First-principles data

formula & symmetry & system & functional & remark & result & expt. \\
\hline
Hf5CoZn4 & P4/mmm & - & GGA-PBEsol & - & DOS within ~0.2 eV of E$_F$ 0.474 states/eV per atom & - \\
chalcopyrite silver gallium selenide & - & I-for-Se substitution, 1-in-16 replacement & HSE & - & calculated width of the largest electronic gap close to E$_F$ 1.251 eV; calculated occupied-unoccupied gap 0.000 eV & undoped AgGaSe2 (chalcopyrite, I-42d): band gap 1.83 eV (300 K) \\
AgInSe$_2$ (silver indium selenide) & R-3m & - & DFT-LDA & - & DOS within ~0.4 eV of E$_F$ 0.365 states/eV per atom & - \\
Mg$_3$Zr & P6$_3$/mmc & neutral Zr vacancy, 24-atom host supercell & HSE & - & DOS within ~0.4 eV of E$_F$ 0.542 states/eV per atom & - \\
Ca$_3$La$_3$Pd$_4$ & C2 & Pt-for-Pd substitution (site 1 of 3), 1-in-12 replacement & HSE & - & DOS within ~0.4 eV of E$_F$ 0.605 states/eV per atom & - \\
Bi$_2$Se$_3$ (bismuth selenide) & P-1 & neutral Bi vacancy (site 2 of 2), 30-atom host supercell, Bi-rich regime & DFT-LDA & doubtful: it includes the strain energy of another functional's geometry & E$_f$ 4.09 eV & - \\
Ca3Mg2Al & - & (110) film, about 11 Å thick, with La for the outermost Ca & SCAN+rVV10 & - & work function φ 3.17 eV & - \\
Sn4Ge3 & P1 & neutral Ge vacancy (site 5 of 6), 28-atom cell & BEEF-vdW & - & DOS within ~0.4 eV of E$_F$ 0.281 states/eV per atom & - \\